Simulation summary

r2SCAN+rVV10 predicts that the removal of one surface atom as C(g) on diamond(100)-(2×1), with one H on each dimer atom, after adsorbing 7.9 O per nm² (surface area of 1.01 nm² per cell) (remark: not checked against measurements; an upper bound) has a removal energy (at the easiest site found, with any ligands taken from the surface) of 10.16 eV. HSE06//r2SCAN+rVV10 predicts that the removal of one surface atom as TiBr4(g) on initially bare rutile TiO2(110), after adsorbing 5.2 HBr per nm² (1.15 nm² cell) (remark: not checked against measurements; a rebuilt layer, which a real surface needn't reach; an upper bound; sensitive to the slab's thickness) has a removal energy (at the easiest site found, with any ligands taken from the surface) of 1.89 eV. RPBE//r2SCAN+rVV10 predicts that the removal of one surface atom as H2O(g) on hexagonal La2O3(0001), originally bare, with an adsorbed HBr density of 11.6 nm⁻² (surface area of 1.20 nm² per cell) (remark: not checked against measurements; a rebuilt layer, which a real surface needn't reach; an upper bound) has a removal energy (at the easiest site found, with any ligands taken from the surface) of 0.56 eV. r2SCAN+rVV10 predicts that the removal of one surface atom as H2O(g) on initially clean rutile GeO2(110) with 3.7 adsorbed HCl molecules per nm² (surface area of 1.07 nm² per cell) (remark: not checked against measurements; an upper bound; sensitive to the slab's thickness) has a removal energy (at the easiest site found, with any ligands taken from the surface) of 3.49 eV. HSE06//r2SCAN+rVV10 gives the removal of one surface atom as TiCl4(g) on initially bare tetragonal SrTiO3(001), TiO2-ended, after adsorbing 7.4 HCl per nm² (1.21 nm² cell) (remark: not checked against measurements; a rebuilt layer, which a real surface needn't reach; an upper bound) a removal energy (at the easiest site found, with any ligands taken from the surface) of 3.97 eV. r2SCAN+rVV10 predicts that the removal of one surface atom as SiF3(g) on Si0.5Ge0.5(100) p(2×2) buckled-dimer surface with 6.5 HF nm⁻² adsorbed on the initially clean surface (surface area of 1.23 nm² per cell) (remark: not checked against measurements; a rebuilt layer, which a real surface needn't reach; an upper bound; one random arrangement of the alloy) has a removal energy (at the easiest site found, with any ligands taken from the surface) of 3.06 eV. rev-vdW-DF2//r2SCAN+rVV10 predicts that the removal of one surface atom as PdF2(g) on initially bare Pd(111), after adsorbing 3.8 F per nm² (0.79 nm² cell) (remark: not checked against measurements; an upper bound; its electronic state is in doubt; r2SCAN+rVV10's magnetism here may be an artefact) has a removal energy (at the easiest site found, with any ligands taken from the surface) of 4.05 eV. rev-vdW-DF2//r2SCAN+rVV10 predicts that the removal of one surface atom as CF4(g) on 4H-SiC(000-1):H (one H per top C atom) following adsorption of 6.1 HF per square nanometre (surface area of 0.98 nm² per cell) (remark: not checked against measurements; a rebuilt layer, which a real surface needn't reach; an upper bound; on the hexagonally stacked one of this polytype's two terraces) has a removal energy (at the easiest site found, with any ligands taken from the surface) of 9.60 eV. rev-vdW-DF2//r2SCAN+rVV10 gives the removal of one surface atom as RuF4(g) on initially bare Ru(10-10), after adsorbing 13.1 F per nm² (0.92 nm² cell) (remark: not checked against measurements; an upper bound; r2SCAN+rVV10's magnetism here may be an artefact) a removal energy (at the easiest site found, with any ligands taken from the surface) of 4.89 eV. HSE06//r2SCAN+rVV10 gives the removal of one surface atom as InO(g) on O adsorbed on clean InP(110), coverage 0.7 nm⁻² (surface area of 1.47 nm² per cell) (remark: not checked against measurements; an upper bound; this coverage is unstable against its neighbours, or a lower structure was missed) a removal energy (at the easiest site found, with any ligands taken from the surface) of 5.49 eV. r2SCAN+rVV10 predicts that the removal of one surface atom as Ta(g) on initially bare Ta(110), after adsorbing 9.8 O per nm² (0.92 nm² cell) (remark: not checked against measurements; an upper bound) has a removal energy (at the easiest site found, with any ligands taken from the surface) of 8.26 eV. r2SCAN+rVV10 predicts that the removal of one surface atom as NF3(g) on initially bare ZrN(100) after substitution of 1.2 N per nm², each by 3 F (surface area of 0.84 nm² per cell) (remark: not checked against measurements; an upper bound) has a removal energy (at the easiest site found, with any ligands taken from the surface) of 17.64 eV.